[PBE+U] K3MgFe2F9 (space group Cmmm): maximum site-projected spin moment = 3.790 Bohr magnetons
[r2SCAN meta-GGA] MgCo3Ge2O8 (space group P-3m1): maximum site-projected spin moment = 2.680 Bohr magnetons